We ran DFT (r2SCAN) on Rh₄BaGe₄ (I4/m) and found that its total magnetic moment per atom is 0.0 μ_B/atom.